First-principles data

With transition-state theory with Eckart tunneling on ωB97M-V//ωB97X-D3(BJ), we obtain for the vapor-phase ligand metathesis of MoO2Br2 with Al(CH3)3 giving MoO2(CH3)Br and Al(CH3)2Br (remark: not checked against measurements; overstated, as the saddle lies below the reactants) a log₁₀ of the rate coefficient in cm³ molecule⁻¹ s⁻¹ at 100 °C in the high-pressure limit of -11.5, a log₁₀ of the rate coefficient in cm³ molecule⁻¹ s⁻¹ at 200 °C in the high-pressure limit of -12.3, a log₁₀ of the rate coefficient in cm³ molecule⁻¹ s⁻¹ at 300 °C in the high-pressure limit of -12.8 and a log₁₀ of the rate coefficient in cm³ molecule⁻¹ s⁻¹ at 400 °C in the high-pressure limit of -13.1.